Simulation summary

1. gaseous MoCp2Cl2, name: dichlorobis(cyclopentadienyl)molybdenum: ωB97M-V//ωB97X-D3(BJ) proportion of Mo 4d character in the extra electron's orbital at the fragmented anion geometry 80 %, proportion of C 2p character in the extra electron's orbital at the fragmented anion geometry 14 %, ⟨r²⟩^(1/2) of the extra electron's orbital in the dissociated anion 1.5 Å